P-type carriers in BiAgS2 (R-3m) was studied in HSE06+SOC, where its Seebeck coefficient at 600 K (doping 1e+18 per cm³) equals 659 μV/K, its Seebeck coefficient at 600 K (doping 1e+19 per cm³) equals 485 μV/K, its Seebeck coefficient at 600 K (doping 1e+20 per cm³) equals 292 μV/K and its Seebeck coefficient at 600 K (doping 1e+21 per cm³) equals 125 μV/K.
Electrons in HfGe2O6 (C2/c) was studied in HSE06+SOC, where its Seebeck coefficient at 600 K (doping 1e+18 per cm³) equals -508 μV/K, its Seebeck coefficient at 600 K (doping 1e+19 per cm³) equals -312 μV/K, its Seebeck coefficient at 600 K (doping 1e+20 per cm³) equals -136 μV/K and its Seebeck coefficient at 600 K (doping 1e+21 per cm³) equals -46 μV/K.
Within r2SCAN+SOC, free carriers (electrons) in Sr2CaB2O6 (C2/m) is found to have a Seebeck coefficient at 600 K (doping 1e+18 per cm³) of -523 μV/K, a Seebeck coefficient at 600 K (doping 1e+19 per cm³) of -327 μV/K, a Seebeck coefficient at 600 K (doping 1e+20 per cm³) of -147 μV/K and a Seebeck coefficient at 600 K (doping 1e+21 per cm³) of -41 μV/K.
Holes in Cs3(NH3)4F3 (I-43d) was studied in r2SCAN+SOC (remark: The holes are so heavy that they may hop rather than move in bands, which the calculation assumes), where its Seebeck coefficient at 600 K (doping 1e+18 per cm³) equals 814 μV/K, its Seebeck coefficient at 600 K (doping 1e+19 per cm³) equals 616 μV/K, its Seebeck coefficient at 600 K (doping 1e+20 per cm³) equals 418 μV/K and its Seebeck coefficient at 600 K (doping 1e+21 per cm³) equals 219 μV/K.
Within r2SCAN+SOC, p-type carriers in KCdN3O6 (R3) is found to have a Seebeck coefficient at 600 K (doping 1e+18 per cm³) of 773 μV/K, a Seebeck coefficient at 600 K (doping 1e+19 per cm³) of 575 μV/K, a Seebeck coefficient at 600 K (doping 1e+20 per cm³) of 376 μV/K and a Seebeck coefficient at 600 K (doping 1e+21 per cm³) of 177 μV/K.
Within HSE06+SOC, free carriers (electrons) in PdBiSbO6 (P-31c) is found to have a Seebeck coefficient at 600 K (doping 1e+18 per cm³) of -746 μV/K, a Seebeck coefficient at 600 K (doping 1e+19 per cm³) of -547 μV/K, a Seebeck coefficient at 600 K (doping 1e+20 per cm³) of -349 μV/K and a Seebeck coefficient at 600 K (doping 1e+21 per cm³) of -147 μV/K.
Within r2SCAN+SOC, free carriers (electrons) in Al5AgTe8 (P-42m) is found to have a Seebeck coefficient at 600 K (doping 1e+18 per cm³) of -627 μV/K, a Seebeck coefficient at 600 K (doping 1e+19 per cm³) of -430 μV/K, a Seebeck coefficient at 600 K (doping 1e+20 per cm³) of -242 μV/K and a Seebeck coefficient at 600 K (doping 1e+21 per cm³) of -94 μV/K.
Within HSE06+SOC, p-type carriers in Hg3MgTe4 (I-42m) is found to have a Seebeck coefficient at 600 K (doping 1e+18 per cm³) of 534 μV/K, a Seebeck coefficient at 600 K (doping 1e+19 per cm³) of 353 μV/K, a Seebeck coefficient at 600 K (doping 1e+20 per cm³) of 170 μV/K and a Seebeck coefficient at 600 K (doping 1e+21 per cm³) of 60 μV/K.
P-type carriers in PtMgF6 (R-3) was studied in r2SCAN+SOC (remark: The holes are so heavy that they may hop rather than move in bands, which the calculation assumes), where its Seebeck coefficient at 600 K (doping 1e+18 per cm³) equals 858 μV/K, its Seebeck coefficient at 600 K (doping 1e+19 per cm³) equals 660 μV/K, its Seebeck coefficient at 600 K (doping 1e+20 per cm³) equals 461 μV/K and its Seebeck coefficient at 600 K (doping 1e+21 per cm³) equals 259 μV/K.
Within r2SCAN+SOC, p-type carriers in ZnHg4Te5 (R3m) (remark: The undoped crystal's own electrons and holes change the coefficient by 10 μV/K or more up to 10¹⁹ per cm³ at 300 K, up to 10¹⁹ at 600 K and up to 10²⁰ at 900 K, and the second set's often at heavier doping and lower temperature too. Those values, of which some even have their sign reversed, hang on the overlap, and on giving electrons and holes the same relaxation time. r2SCAN can close a real gap) is found to have a Seebeck coefficient at 600 K (doping 1e+18 per cm³) of -53 μV/K, a Seebeck coefficient at 600 K (doping 1e+19 per cm³) of 41 μV/K, a Seebeck coefficient at 600 K (doping 1e+20 per cm³) of 128 μV/K and a Seebeck coefficient at 600 K (doping 1e+21 per cm³) of 51 μV/K.
Within HSE06+SOC, free carriers (electrons) in monoclinic ScBiO3 is found to have a Seebeck coefficient at 600 K (doping 1e+18 per cm³) of -523 μV/K, a Seebeck coefficient at 600 K (doping 1e+19 per cm³) of -327 μV/K, a Seebeck coefficient at 600 K (doping 1e+20 per cm³) of -149 μV/K and a Seebeck coefficient at 600 K (doping 1e+21 per cm³) of -55 μV/K.
Within HSE06+SOC, p-type carriers in ilmenite AgSbO3 is found to have a Seebeck coefficient at 600 K (doping 1e+18 per cm³) of 817 μV/K, a Seebeck coefficient at 600 K (doping 1e+19 per cm³) of 619 μV/K, a Seebeck coefficient at 600 K (doping 1e+20 per cm³) of 420 μV/K and a Seebeck coefficient at 600 K (doping 1e+21 per cm³) of 222 μV/K.
Within HSE06+SOC, holes in ScSb3S6 (P21/m) is found to have a Seebeck coefficient at 600 K (doping 1e+18 per cm³) of 603 μV/K, a Seebeck coefficient at 600 K (doping 1e+19 per cm³) of 405 μV/K, a Seebeck coefficient at 600 K (doping 1e+20 per cm³) of 210 μV/K and a Seebeck coefficient at 600 K (doping 1e+21 per cm³) of 36 μV/K.
Within HSE06+SOC, p-type carriers in Ag2BaGeSe2S2 (C2) is found to have a Seebeck coefficient at 600 K (doping 1e+18 per cm³) of 474 μV/K, a Seebeck coefficient at 600 K (doping 1e+19 per cm³) of 279 μV/K and a Seebeck coefficient at 600 K (doping 1e+20 per cm³) of 112 μV/K.
Within r2SCAN+SOC, free carriers (electrons) in FeAs4 (C2/m) (remark: The undoped crystal's own electrons and holes change the coefficient by 10 μV/K or more up to 10¹⁸ per cm³ at 300 K, up to 10¹⁹ at 600 K and up to 10²⁰ at 900 K, and the second set's often at heavier doping and lower temperature too. Those values, of which some even have their sign reversed, hang on the gap, and on giving electrons and holes the same relaxation time. r2SCAN usually makes a gap too narrow. HSE06 gives these bands a gap of 0.66 eV) is found to have a Seebeck coefficient at 600 K (doping 1e+18 per cm³) of 68 μV/K, a Seebeck coefficient at 600 K (doping 1e+19 per cm³) of -186 μV/K, a Seebeck coefficient at 600 K (doping 1e+20 per cm³) of -232 μV/K and a Seebeck coefficient at 600 K (doping 1e+21 per cm³) of -141 μV/K.
Within HSE06+SOC, electrons in C12H12F4O8Zn (P-1) is found to have a Seebeck coefficient at 600 K (doping 1e+18 per cm³) of -707 μV/K, a Seebeck coefficient at 600 K (doping 1e+19 per cm³) of -508 μV/K, a Seebeck coefficient at 600 K (doping 1e+20 per cm³) of -309 μV/K and a Seebeck coefficient at 600 K (doping 1e+21 per cm³) of -101 μV/K.
Within r2SCAN+SOC, free carriers (electrons) in Ag6SiO8Se (I41/amd) (remark: The undoped crystal's own electrons and holes change the coefficient by 10 μV/K or more up to 10¹⁹ per cm³ at 300 K, up to 10²⁰ at 600 K and up to 10²⁰ at 900 K, and the second set's often at heavier doping and lower temperature too. Those values hang on the gap, and on giving electrons and holes the same relaxation time. r2SCAN can close a real gap. HSE06 gives these bands a gap of 0.81 eV) is found to have a Seebeck coefficient at 600 K (doping 1e+18 per cm³) of -59 μV/K, a Seebeck coefficient at 600 K (doping 1e+19 per cm³) of -69 μV/K, a Seebeck coefficient at 600 K (doping 1e+20 per cm³) of -112 μV/K and a Seebeck coefficient at 600 K (doping 1e+21 per cm³) of -42 μV/K.
Electrons in SrInAs (Pnma) was studied in HSE06+SOC, where its Seebeck coefficient at 600 K (doping 1e+18 per cm³) equals -4 μV/K, its Seebeck coefficient at 600 K (doping 1e+19 per cm³) equals -5 μV/K, its Seebeck coefficient at 600 K (doping 1e+20 per cm³) equals -16 μV/K and its Seebeck coefficient at 600 K (doping 1e+21 per cm³) equals -46 μV/K.
Within HSE06+SOC, free carriers (electrons) in inverse spinel SnZn2O4 (P4122) is found to have a Seebeck coefficient at 600 K (doping 1e+18 per cm³) of -411 μV/K, a Seebeck coefficient at 600 K (doping 1e+19 per cm³) of -220 μV/K and a Seebeck coefficient at 600 K (doping 1e+20 per cm³) of -73 μV/K.
Free carriers (electrons) in SbO5As (P212121) was studied in HSE06+SOC, where its Seebeck coefficient at 600 K (doping 1e+18 per cm³) equals -470 μV/K, its Seebeck coefficient at 600 K (doping 1e+19 per cm³) equals -275 μV/K and its Seebeck coefficient at 600 K (doping 1e+20 per cm³) equals -107 μV/K.
Within r2SCAN+SOC, electrons in RhBr3 (C2/m) (remark: The undoped crystal's own electrons and holes change the coefficient by 10 μV/K or more up to 10¹⁸ per cm³ at 900 K, and the second set's often at heavier doping and lower temperature too. Those values hang on the gap, and on giving electrons and holes the same relaxation time. r2SCAN usually makes a gap too narrow. HSE06 gives these bands a gap of 2.49 eV) is found to have a Seebeck coefficient at 600 K (doping 1e+18 per cm³) of -765 μV/K, a Seebeck coefficient at 600 K (doping 1e+19 per cm³) of -566 μV/K, a Seebeck coefficient at 600 K (doping 1e+20 per cm³) of -371 μV/K and a Seebeck coefficient at 600 K (doping 1e+21 per cm³) of -193 μV/K.
Within r2SCAN+SOC, p-type carriers in GaSrF5 (C2/c) (remark: The holes are so heavy that they may hop rather than move in bands, which the calculation assumes) is found to have a Seebeck coefficient at 600 K (doping 1e+18 per cm³) of 878 μV/K, a Seebeck coefficient at 600 K (doping 1e+19 per cm³) of 679 μV/K, a Seebeck coefficient at 600 K (doping 1e+20 per cm³) of 481 μV/K and a Seebeck coefficient at 600 K (doping 1e+21 per cm³) of 283 μV/K.
Free carriers (electrons) in Bi2Ba2O5 (P21/c) was studied in r2SCAN+SOC, where its Seebeck coefficient at 600 K (doping 1e+18 per cm³) equals -528 μV/K, its Seebeck coefficient at 600 K (doping 1e+19 per cm³) equals -332 μV/K, its Seebeck coefficient at 600 K (doping 1e+20 per cm³) equals -152 μV/K and its Seebeck coefficient at 600 K (doping 1e+21 per cm³) equals -39 μV/K.
P-type carriers in Na3RhN6O12 (R-3m) was studied in r2SCAN+SOC, where its Seebeck coefficient at 600 K (doping 1e+18 per cm³) equals 787 μV/K, its Seebeck coefficient at 600 K (doping 1e+19 per cm³) equals 589 μV/K, its Seebeck coefficient at 600 K (doping 1e+20 per cm³) equals 390 μV/K and its Seebeck coefficient at 600 K (doping 1e+21 per cm³) equals 189 μV/K.
Free carriers (electrons) in In4As3P (P-43m) was studied in HSE06+SOC, where its Seebeck coefficient at 600 K (doping 1e+18 per cm³) equals -196 μV/K and its Seebeck coefficient at 600 K (doping 1e+19 per cm³) equals -73 μV/K.
P-type carriers in SnGaCa (P63/mmc) was studied in r2SCAN+SOC (remark: The undoped crystal's own electrons and holes change the coefficient by 10 μV/K or more up to 10²⁰ per cm³ at 300 K, up to 10²⁰ at 600 K and up to 10²¹ at 900 K, and the second set's often at heavier doping and lower temperature too. Those values, of which some even have their sign reversed, hang on the overlap, and on giving electrons and holes the same relaxation time. r2SCAN can close a real gap. HSE06 gives these bands no gap), where its Seebeck coefficient at 600 K (doping 1e+18 per cm³) equals -26 μV/K, its Seebeck coefficient at 600 K (doping 1e+19 per cm³) equals -26 μV/K, its Seebeck coefficient at 600 K (doping 1e+20 per cm³) equals -22 μV/K and its Seebeck coefficient at 600 K (doping 1e+21 per cm³) equals 19 μV/K.
Within HSE06+SOC, free carriers (electrons) in carobbiite (KF) is found to have a Seebeck coefficient at 600 K (doping 1e+18 per cm³) of -505 μV/K, a Seebeck coefficient at 600 K (doping 1e+19 per cm³) of -309 μV/K and a Seebeck coefficient at 600 K (doping 1e+20 per cm³) of -132 μV/K.
Within r2SCAN+SOC, holes in SrNbO2N (Ima2) is found to have a Seebeck coefficient at 600 K (doping 1e+18 per cm³) of 750 μV/K, a Seebeck coefficient at 600 K (doping 1e+19 per cm³) of 551 μV/K, a Seebeck coefficient at 600 K (doping 1e+20 per cm³) of 353 μV/K and a Seebeck coefficient at 600 K (doping 1e+21 per cm³) of 159 μV/K.
Free carriers (electrons) in La2SiO5 (C2/c) was studied in r2SCAN+SOC, where its Seebeck coefficient at 600 K (doping 1e+18 per cm³) equals -646 μV/K, its Seebeck coefficient at 600 K (doping 1e+19 per cm³) equals -448 μV/K, its Seebeck coefficient at 600 K (doping 1e+20 per cm³) equals -260 μV/K and its Seebeck coefficient at 600 K (doping 1e+21 per cm³) equals -110 μV/K.
P-type carriers in AlKTe2 (I4/mcm) was studied in HSE06+SOC, where its Seebeck coefficient at 600 K (doping 1e+18 per cm³) equals 664 μV/K, its Seebeck coefficient at 600 K (doping 1e+19 per cm³) equals 466 μV/K, its Seebeck coefficient at 600 K (doping 1e+20 per cm³) equals 271 μV/K and its Seebeck coefficient at 600 K (doping 1e+21 per cm³) equals 95 μV/K.
Within r2SCAN+SOC, free carriers (electrons) in beta-BaB4O7 is found to have a Seebeck coefficient at 600 K (doping 1e+18 per cm³) of -703 μV/K, a Seebeck coefficient at 600 K (doping 1e+19 per cm³) of -505 μV/K, a Seebeck coefficient at 600 K (doping 1e+20 per cm³) of -308 μV/K and a Seebeck coefficient at 600 K (doping 1e+21 per cm³) of -120 μV/K.
Within HSE06+SOC, p-type carriers in Ga7S10 (R32) (remark: The holes are so heavy that they may hop rather than move in bands, which the calculation assumes) is found to have a Seebeck coefficient at 600 K (doping 1e+18 per cm³) of 773 μV/K, a Seebeck coefficient at 600 K (doping 1e+19 per cm³) of 575 μV/K, a Seebeck coefficient at 600 K (doping 1e+20 per cm³) of 376 μV/K and a Seebeck coefficient at 600 K (doping 1e+21 per cm³) of 182 μV/K.